DFT results

Formula & Symmetry & Theory & Remark & Enthalpy of formation [eV per atom] \\
\hline
SrLa$_{2}$ intermetallic & I4/mmm & DFT-HSE06 & doubtful: it includes the strain energy of another functional's geometry & 0.11 \\